Simulation summary

With optB88-vdW//rev-vdW-DF2, we obtain for Si2H6 on Si-terminated NbSi2(10-12) with 7.8 preadsorbed CH3 per nm² (1.53 nm² cell) (remark: the same calculation in rev-vdW-DF2 missed its lab check on clean surfaces; the surface itself rearranges; an adsorbed state may be short-lived; it may split as it lands; may include a further rebuilding of the surface) an adsorption energy E_ads (negative = bound) of -0.43 eV.
Calculations on SiH3N(CH3)2 adsorbed on Si-terminated PtSi(011) (axes b < a < c) precovered with 3.8 CH2CHCH2 per nm² (1.58 nm² cell) with rev-vdW-DF2 yield an intra-adsorbate C–N bond length of 1.45 Å, an intra-adsorbate N–Si bond length of 1.73 Å and a maximum Si–H bond distance in the adsorbate of 1.51 Å.